At the DD-PBE0 on HSE06 geometries level, a complex of substitutional chlorine on the carbon site and substitutional phosphorus on the carbon site in 4H-silicon carbide [P63mc] (4H polytype, charge -1, spin 1/2, on the hexagonal site of C and the quasi-cubic site of C, about C1 symmetry, nucleus: Si with 3 C at 1.83 to 1.84 Å and 1 Cl at 2.38 Å, with the most spin) (remark: probably depends on the cell's size; the isotropic part lacks core polarization) shows an isotropic ²⁹Si hyperfine coupling a of -57.4 MHz and an axial ²⁹Si hyperfine coupling b (A∥ = a + 2b) of -35.2 MHz.